a-InGaZnO4 at a low density of 4.75 g/cm³, Zn atom (neighbours O at 1.91, 1.93, 2.00 and 2.02 Å; nearest metal Ga at 2.75 Å; 4.55 Å from the defect) at an O vacancy (charge +1; the missing O was bonded to 2 In and 1 Ga; nearest metals Ga at 1.8 Å, In at 2.1 Å, Zn at 3.3 Å, In at 3.5 Å and In at 3.7 Å) / DFT (r2SCAN) (remark: not checked against measurements; a learned potential made the glass; the isotropic part lacks core polarization; this form is never the stable one in HSE06) / A_iso(⁶⁷Zn): 17.5 MHz / ⁶⁷Zn hyperfine principal value (smallest in magnitude): 15.7 MHz / principal ⁶⁷Zn HFCC (middle in magnitude): 17.2 MHz / principal value of A(⁶⁷Zn) with the largest magnitude: 19.6 MHz
a-Ga-Zn-O (cation ratio Ga:Zn = 1:5), Zn atom (neighbours O at 1.84, 1.85 and 1.93 Å; nearest metal Zn at 2.78 Å; 4.46 Å from the defect) at an O vacancy (charge +1; the missing O was bonded to 5 Zn; nearest metals Zn at 2.2 Å, Zn at 2.2 Å, Zn at 2.3 Å, Zn at 2.4 Å and Zn at 2.7 Å) / HSE06 on r2SCAN geometries (remark: not checked against measurements; a learned potential made the glass; it may ionize in a larger cell; the isotropic part lacks core polarization; this form is never the stable one in HSE06) / A_iso(⁶⁷Zn): 13.2 MHz / ⁶⁷Zn hyperfine principal value (smallest in magnitude): 12.2 MHz / principal ⁶⁷Zn HFCC (middle in magnitude): 12.9 MHz / principal value of A(⁶⁷Zn) with the largest magnitude: 14.4 MHz
a-Ga-Zn-O (cation ratio Ga:Zn = 1:1), Zn atom (neighbours O at 1.91, 1.96, 2.06 and 2.07 Å; nearest metal Zn at 2.64 Å; 4.39 Å from the defect) at an O vacancy holding one H (charge 0; as H on metal; the missing O was bonded to 2 Ga and 2 Zn; nearest metals Ga at 1.6 Å, Ga at 1.7 Å, Zn at 2.1 Å, Zn at 2.4 Å and Zn at 2.9 Å) / LAK on r2SCAN geometries (remark: not checked against measurements; a learned potential made the glass; the isotropic part lacks core polarization; this form is never the stable one in HSE06) / A_iso(⁶⁷Zn): 27.1 MHz / ⁶⁷Zn hyperfine principal value (smallest in magnitude): 26.3 MHz / principal ⁶⁷Zn HFCC (middle in magnitude): 26.3 MHz / principal value of A(⁶⁷Zn) with the largest magnitude: 28.7 MHz